intermetallic Pd₂ZrGa [#225] by LDA => energy of formation -0.76 eV/atom